Simulation summary

At the r2SCAN meta-GGA level, tetragonal Al2FePt9 (P4/mmm, tetragonal) shows a compression modulus of 249 GPa. At the r2SCAN+rVV10 level, trigonal FGaS (P3m1, trigonal) shows a compression modulus of 39 GPa. At the r2SCAN meta-GGA level, tetragonal InNd2Ni2 (P4/mbm, tetragonal) shows a compression modulus of 77 GPa. According to r2SCAN meta-GGA, orthorhombic Ga2Ti (Cmmm, orthorhombic) has a compression modulus of 115 GPa. At the r2SCAN meta-GGA level, rhombohedral Au2CuSc4Zn (R-3m, rhombohedral) shows a compression modulus of 103 GPa. According to r2SCAN meta-GGA, rhombohedral Li4Nb3O12Ta (R3, rhombohedral) has a compression modulus of 121 GPa. At the r2SCAN meta-GGA level, rhombohedral Ag2O6TeZr (R-3, rhombohedral) shows a compression modulus of 177 GPa. According to r2SCAN meta-GGA, ZnSiAsP (Cc) has a compression modulus of 85 GPa. At the r2SCAN meta-GGA level, rhombohedral CaPd9Sr2 (R-3m, rhombohedral) shows a compression modulus of 107 GPa. According to r2SCAN meta-GGA, tetragonal AgGe3La2Pd4 (P-4m2, tetragonal) has a compression modulus of 114 GPa. According to r2SCAN+U, SrCo(SeO4)2 (R-3) has a compression modulus of 60 GPa. At the r2SCAN meta-GGA level, tetragonal HgO shows a compression modulus of 130 GPa. Measurements on HgO (Pnma) find a bulk modulus of 44 GPa. At the r2SCAN meta-GGA level, K2UTcO6 (Fm-3m) shows a compression modulus of 165 GPa. According to r2SCAN+rVV10, monoclinic Cl6K2Te has a compression modulus of 15 GPa. At the r2SCAN+rVV10 level, trigonal InPt2Te3 (P-3m1, trigonal) shows a compression modulus of 56 GPa. According to r2SCAN meta-GGA, tetragonal As2CaRu2 (I4/mmm, tetragonal) has a compression modulus of 104 GPa.